DFT results

crystal, symmetry, system, theory, remark, formation energy [eV per atom], experiment
HfTa2N3, P-3m1, -, r2SCAN meta-GGA, -, -1.3, -
BaMnGe, P4/nmm, -, DFT-LDA, doubtful: it includes the strain energy of another functional's geometry, -0.1, -
Fe2B2Si, Cmcm, -, DFT (PBE), -, 0.0, -
Ge2BiAsTe5, P3m1, "P3m1 ordering, 10% unlike pairs", rev-vdW-DF2, -, -0.1, -
CaNiBi, Pnma, -, DFT (PBE), -, -0.5, -
Y4As2Te3, P-6m2, -, PET-MAD-S 1.6+D3(BJ) (machine-learned potential), -, -1.2, -
LiLaSb2O7, I-4m2, -, DFT (PBEsol), -, -1.9, -
BaPbSn2Se6, P4/mmm, -, DFT (PBEsol), -, -0.5, -
Co4PtGe, P-6m2, -, DFT (PBEsol), -, 0.0, -
Mn2Pd, P-3m1, -, SCAN, doubtful, 0.4, -
Re2SSeTe2, P3m1, -, DFT-LDA, doubtful: it includes the strain energy of another functional's geometry, 0.0, -
BAl5N6, P3m1, -, DFT (PBEsol), -, -1.3, -
Cd3HgSe2Te2, Pmm2, -, MACE-MPA-0 (machine-learned potential), -, -0.5, -
HfTiW2Si4, Pmm2, -, SCAN, doubtful: it includes the strain energy of another functional's geometry, -0.2, -
WTaGe2Si2, P4mm, -, DFT (PBE), doubtful: it includes the strain energy of another functional's geometry, -0.2, -
TiNiSi2, P4/mmm, -, DFT (PBEsol), -, -0.6, -
InBN2, P3m1, -, DFT (PBEsol), -, 0.1, -
HfO2, P42/nmc, -, r2SCAN meta-GGA, doubtful: it includes the strain energy of another functional's geometry, -3.7, HfO2 (phase not stated): formation enthalpy -1118 kJ/mol (298 K)
In2Ga3NAs4, R3m, -, DFT (PBE), -, -0.1, -
beta-gallium selenide, -, -, PBE+D3(BJ), -, -0.6, GaSe (phase not stated): formation enthalpy -158.99 kJ/mol (298 K)
SrCrSiO5, C2/c, -, PBE+U, -, -2.9, -
ZrWO5, I4mm, -, TPSS, doubtful: it includes the strain energy of another functional's geometry, -2.5, -
InAlAsSb, P3m1, -, DFT (PBEsol), -, -0.2, -
CsCu3S2, C2/m, -, DFT (PBEsol), -, -0.5, -
GaAl2P2N, P3m1, -, PBEsol+D3(BJ), -, -0.5, -
Hf2ZrNb2N5, R3m, -, r2SCAN meta-GGA, doubtful: it includes the strain energy of another functional's geometry, -1.6, -
Au2Cu, P63/mmc, -, PET-OMAD-S (machine-learned potential), -, 0.0, -
HfSn3O8, I-42m, -, DFT (PBEsol), -, -2.1, -
ordered Hf0.75Ti0.25N, Pm-3m, -, r2SCAN meta-GGA, -, -2.0, -
ZrTi2, I4/mmm, -, PET-OMAD-S (machine-learned potential), -, 0.1, -
MgAl2HfO6, P4/mmm, -, DFT (PBEsol), -, -2.8, -
ordered MoS0.75Te1.25, Pm, -, r²SCAN+D3(BJ), -, -0.5, -